AlFeMgO4 [P4122], (001) facet, terminated by half a plane of Mg, with O beneath, from the bulk band edges | HSE06 hybrid DFT | EA: 3.15 eV
B2Cu2O6Sr [I-42m], (101) facet, CuO2-terminated, with O beneath, from the bulk band edges | r2SCAN meta-GGA | EA: 3.70 eV
Ag2GeO3 [P212121], (011) facet, terminated by half a plane of Ag, with Ag beneath, from the bulk band edges | HSE06 hybrid DFT | EA: 4.91 eV
O10Sn3Sr4 [I4/mmm], (100) facet, O10Sn3Sr4-terminated, with O10Sn3Sr4 beneath, from the bulk band edges | HSE06 hybrid DFT | EA: 2.05 eV
Ti3Sn7O20 [Cmmm], (100) surface, ending in 5 O over Ti3Sn7O10, from the bulk band edges | r2SCAN meta-GGA | EA: 5.60 eV
Al4O7Sn [Pmn21], (110) facet, O-terminated, with Sn beneath, from the bulk band edges | r2SCAN meta-GGA | EA: 2.51 eV
AgCuO4Y2 [P-6m2], (10-11) facet, terminated by half a plane of Y, with O beneath, from the bulk band edges | r2SCAN meta-GGA | EA: 0.88 eV
As2Cd2Sr [P-3m1], (10-12) facet, terminated by half a plane of Sr, with Cd beneath, from the bulk band edges | HSE06 hybrid DFT | EA: 2.62 eV
calcium-ferrite-type CaGa2O4 [Pnma], (100) surface, ending in Ca over O, from the bulk band edges | r2SCAN meta-GGA | EA: 1.29 eV
BaCaS4Si [P21/m], (010) facet, terminated by half a plane of S, with BaCaSiS2 beneath, from the bulk band edges | r²SCAN+rVV10 | EA: 3.26 eV
AsBaMgPSr [Cmc21], (100) facet, AsBaMgPSr-terminated, with AsBaMgPSr beneath, from the bulk band edges | HSE06 hybrid DFT | EA: 2.29 eV
olivine-type Mg2Se4Si, (100) facet, Mg-terminated, with 2 Se beneath, from the bulk band edges | HSE06 hybrid DFT | EA: 3.94 eV
CuGaSTe [I212121], (101) facet, Te-terminated, with Ga beneath, from the bulk band edges | r2SCAN meta-GGA | EA: 4.21 eV
Al6Ca5O14 [Cmc21], (100) facet, terminated by 2 O, with CaAl beneath, from the bulk band edges | r2SCAN meta-GGA | EA: 0.51 eV
Ca6O8Sn [Fm-3m], (100) facet, Ca2SnO4-terminated, with O beneath, from the bulk band edges | r2SCAN meta-GGA | EA: 1.33 eV
Bi2MgS4 [C2/m], (001) surface, ending in S over Bi, from the bulk band edges | r2SCAN meta-GGA | EA: 3.48 eV